formula  system  functional  remark  result
Cd-doped polar orthorhombic Hf0.5Zr0.5O2 (Pca2₁) with Cd on 6.25% of cation sites and charge-compensating vacancies on 3.12% of O sites  stress-free, single Hf15Zr15Cd2O62 special quasirandom structure, collective polarization reversal through the nonpolar tetragonal intermediate  HSE06 on r2SCAN+rVV10 geometries  -  calculated band-gap energy (at the transition state) 4.96 eV
PbTiO3 with the perovskite structure  P4mm phase, (001) film, biaxial strain of -2%  DD-PBE0 on r2SCAN+rVV10 geometries  not checked against measurements  calculated band-gap energy 2.80 eV